Computed values

A neutral Ag vacancy (V_Ag) in Au3Ag2In (Pmmn, #59) (supercell size: 24 atoms, reference: pure elements) was studied in rMS-RPBEl (remark: doubtful: it includes the strain energy of another functional's geometry), where its formation energy equals 0.56 eV.
The (11-20) surface of Sr3NBi (P63/mmc) (7.2 Å film) was studied in DFT-PBEsol, where its surface energy equals 0.67 J/m².
Within DD-PBE0, Bi incorporated on the Sn sublattice (Bi_Sn) (site 2 of 3) in HfSn3S5Se3 (Pm, #6) (1/9 substitution) (remark: doubtful) is found to have a theoretical widest gap near the Fermi level of 0.277 eV, a theoretical gap between filled and empty levels of 0.277 eV and a net spin moment of the cell of 1 μB.
CuGe2P3 (Imm2, #44) was studied in SevenNet-l3i5 (machine-learned potential) (remark: without LO-TO splitting), where its highest zone-center phonon frequency equals 350 cm⁻¹.
a (11-20)-oriented In2Al2PAs3 surface (P3m1, #156) (slab thickness = 10.3 Å) was studied in DFT-HSE06, where its theoretical smallest direct gap equals 1.952 eV.
Within HISS+SOC, a two-dimensional structure of Ca2HgI4 (R-3m, #166) (number of layers: 2) is found to have a mean electron effective mass of 0.52 electron masses.
Au substituting for Ni in ZrNi4In (F-43m) (1 in 16) was studied in SOGGA, where its substitution energy equals 0.46 eV.
Sc incorporated on the Ba sublattice (Sc_Ba) in Ba2Nb5O9 (P4/mmm, #123) (1/4 substitution) was studied in HSEsol, where its density of states within about 0.4 eV of the Fermi level equals 0.131 states/eV per atom.
Within EV93, a (100)-oriented Ca3N2 surface (C2/m, #12) (slab thickness = 12.1 Å) is found to have an electron affinity of 1.78 eV.
Fr4Zn2Cd2Sb3As (Imm2) was studied in DFT-PBEsol, where its mean distance from Sb to its 3 nearest neighbours equals 2.711 Å.
a (100)-oriented LiMgBN2 surface (I-4m2, #119) (slab thickness = 3.8 Å) was studied in DFT-HSE06, where its theoretical band gap equals 3.59 eV.
Within HSE06+D3(BJ), ZrICl (Cm, #8) is found to have a theoretical band gap of 0.78 eV.
a (10-10)-oriented Hf4CN3 surface (P-3m1, #164) (slab thickness = 13.6 Å) was studied in PET-MAD-S 1.6 (machine-learned potential), where its surface energy equals 2.63 J/m².
Within HISS, a (010)-oriented CsK2Br3 surface (Immm, #71) (slab thickness = 10.3 Å) is found to have an electron affinity of 1.16 eV.
Within DFT (LDA), Cs3H2F (I4/mmm, #139) (remark: doubtful: it includes the strain energy of another functional's geometry) is found to have a formation energy of -1.12 eV per atom.
Within DFT-HSE06, Ag incorporated on the Cu sublattice (Ag_Cu) in wurtzite-stannite MgCu2SiS4 (with 25% silver) is found to have a lattice constant a of 7.609 Å, a lattice constant b of 6.583 Å, a lattice constant c of 6.278 Å, a mean distance from the doped site to its 4 nearest neighbours of 2.524 Å and a change in volume per atom of 3.599 %.
The (110) surface of Ir2PdGa3 (P4/mmm) (10.3 Å film) was studied in DFT-HSE06 (remark: doubtful: it includes the strain energy of another functional's geometry), where its surface energy equals 1.54 J/m².
The (101) surface of Ti5Rh4Pd (P4/mmm) (11.5 Å film) was studied in HISS, where its density of states within about 0.2 eV of the Fermi level equals 0.477 states/eV per atom.
Within DFT-HSE06, Bi incorporated on the Ge sublattice (Bi_Ge) in Mg4Ir2GeSi (P-6m2, #187) (1/4 substitution) (remark: doubtful: it includes the strain energy of another functional's geometry) is found to have a substitution energy of 1.72 eV.
The (100) surface of Li2BaGeO4 (I-42m) (13.4 Å film) was studied in DFT-HSE06, where its mean distance to the nearest neighbour equals 1.925 Å, its distance between the film's outermost nuclei equals 12.48 Å and its shortest distance between two atoms equals 1.742 Å.
Ga substituting for Ti in C15 TiCo2 (Fd-3m) (1 in 8) was studied in SevenNet-0 (machine-learned potential), where its substitution energy equals 0.82 eV.
a (100)-oriented Zr2VSi2 surface (P4/mbm, #127) (slab thickness = 6.6 Å) was studied in MACE-MPA-0 (machine-learned potential), where its surface energy equals 2.35 J/m².
Within r²SCAN+SOC, Ti8C3P2N3 (P-3m1, #164) is found to have a density of states within about 0.4 eV of the Fermi level of 0.316 states/eV per atom.
Pd13Ag3 (Amm2, #38) was studied in DFT-HSE06, where its density of states within about 0.4 eV of the Fermi level equals 0.971 states/eV per atom.